Calculated properties

Task: estimate the HSE06@PBE result for AlAgSeTe (space group #9) ((001) in-plane biaxial strain of -2.4%).
Answer: theoretical energy gap 2.0 eV

Q: What does r²SCAN give for lithium bismuthate (LiBiO3) (space group #148) (in the unit cell of LiNbO3)?
A: The theoretical energy gap is 1.8 eV.
Experiment gives unstrained LiBiO3 (Pccn) an optical gap of 1.7 eV (diffuse reflectance).

Task: estimate the GW (G0W0@PBE) result for Ge5Si (space group P3m1) (at 0.5 GPa) (remark: doubtful: the step to a band edge, which was taken from another method's bands, may not hold here).
Answer: theoretical energy gap 0.7 eV

Q: What does HSE06@PBE give for ZrSi2O6 (space group C222) (+2.4% biaxial strain in the (001) plane)?
A: The theoretical energy gap is 6.7 eV.